First-principles data

Compound	Case	Functional	Remark	Result
an As vacancy near the interface of HfO2 on GaAs(110)	7.1 Å into the GaAs from interface 1, the upper (110) face of GaAs against HfO2, at a site bonded to 4 Ga	DFT-r2SCAN	one site in one model; the defect moves or rebonds away from this site; the same calculation in HSE06 missed its lab check	effective correlation energy U (charge -1) 0.53 eV; effective correlation energy U (charge -2) -0.39 eV
near-interface O vacancy in HfSiO4/Si(001)	7.1 Å into the amorphous HfSiO4 from interface 1, the upper (001) face of Si against HfSiO4, at a site bonded to 2 Hf + 1 Si	HISS	one site in one model; a nearby site is lower; a lower state of another sort isn't counted; not converged with the cell's size; a lower structure may be missing; the same calculation in HSE06 missed its lab check	effective correlation energy U (charge +1) -1.73 eV